First-principles data

Within harmonic transition-state theory on rev-vdW-DF2, the dissociation of Si(CH3)3(OC(CH3)(CHC(CH3)(O)))* into acac* and Si(CH3)3* on the Cu(111) surface (acac: acetylacetonate) (remark: this method missed its lab check on barriers) is found to have a log₁₀ of the forward rate constant kf (s⁻¹) at 200 °C of -3.5, a log₁₀ of the forward rate constant kf (s⁻¹) at 300 °C of -0.7, a log₁₀ of the forward rate constant kf (s⁻¹) at 400 °C of 1.3, a log₁₀(k_−1/s⁻¹), reverse step, per site with θ = 1 for each reacting adsorbate, T = 300 °C of 3.2 and a log10 of the reaction probability per incident gas molecule at 300 °C of -10.8. P_i in cubic ordered Mg0.125Zn0.875Se in #216 (ordered phase of the alloy) was studied in DFT-r2SCAN, where its nearest-neighbour P–Zn distance, charge state +1 equals 2.23 Å, its nearest-neighbour P–Se distance, charge state 0 equals 2.19 Å and its nearest-neighbour P–Se distance, charge state -1 equals 2.24 Å. Within DFT-HSE06, Zr on Hf's site next to interstitial Cu in monoclinic HfO2 in P21/c (charge 0, spin 1/2, about C1 symmetry, nucleus: Cu with 3 O at 1.95 to 2.19 Å, 1 Zr at 2.55 Å and 3 Hf at 2.63 to 2.74 Å, part of the defect, 2.55 Å from the atom with the most spin) (remark: transition-metal guests' couplings missed their lab check; this charge is never the stable one) is found to have a copper-63 isotropic hyperfine parameter of 1834 MHz and a ⁶³Cu anisotropic hyperfine constant b (A∥ = a + 2b) of 41.9 MHz. An O atom (neighbours Zn at 1.98 Å (which has 5 O), In at 2.14 Å (6 O), In at 2.22 Å (4 O), In at 2.35 Å (6 O); 3.53 Å from the defect) at an O vacancy (charge 0; the missing O was bonded to 1 In, 1 Ga and 1 Zn; nearest metals In at 1.8 Å, Ga at 2.0 Å, Zn at 2.2 Å, In at 3.3 Å and In at 3.5 Å) in amorphous InGaZnO_x (In/Ga/Zn molar ratio 2/3/1) was studied in HSE06 ΔSCF on r2SCAN geometries (remark: not checked against measurements; a learned potential made the glass; includes a lasting rearrangement of the glass), where its O 1s binding energy relative to the average for oxygen in the defect-free film equals -0.48 eV.